First-principles data

DFT-PBEsol predicts that Be2HgZn2Te5 [I-4m2] has a m_h* (harmonic average over directions) of 0.226 mₑ, a VRH shear modulus G of 25.32 GPa, a Young's modulus (Voigt–Reuss–Hill average) of 65.41 GPa, an elastic constant C11 of 90.27 GPa and an elastic constant C12 of 23.91 GPa.
AM05 predicts that Fe₁₃Ba₂O₂₂ [Cmce] (remark: doubtful: it includes the strain energy of another functional's geometry) has an E_f of -1.4 eV atom⁻¹.
DFT-HSE06 predicts that PtGe₂O₄ [P2₁/c] has a calculated lowest direct band-gap energy E_dir of 1.863 eV and a median optical transition energy of 7.021 eV.
DFT-PBEsol gives Ge₃Pb₅ [Fmm2] an atomic volume of 34 A^3/atom.
PET-OMat-S (machine-learned potential) gives MnTaC [P6̄2m] a bulk modulus K of 319 GPa.
DFT-PBEsol gives Co₇Ti [Fm3̄m] a net magnetization of 1.0 μB per atom.
DFT-HSE06 predicts that Zn₃Ga₃Si₂TaO₁₄ [P321] (on the lattice of Zn3Al3Si2TaO14) has a calculated energy gap of 4.8 eV.
PET-OMat-S (machine-learned potential) gives Ti5Co4Al [P4/mmm] a bulk modulus K of 142 GPa.
RPA@r²SCAN gives Sn₂CaSrO₆ [P4/mmm] an E_f of -2.4 eV atom⁻¹.
DFT-PBEsol predicts that zinc-blende aluminum nitride (+4.5% shear strain between [110] and [001]) has a m_h* (harmonic average over directions) of 0.678 mₑ, a strain-induced change in total energy of 11.96 meV/atom and a shearing stress of 8.113 GPa.
DFT-PBEsol gives NbKS₃ [Amm2] (-1.2% uniaxial strain along [001]) a uniaxial tensile stress (negative in compression) of -0.444 GPa.
rVV10 gives ReMoNb₂Te₈ [P3m1] (remark: doubtful: the cells may be in different spin or electronic states, so their differences needn't come from the stated change) a net magnetization of 0.0 μB per atom.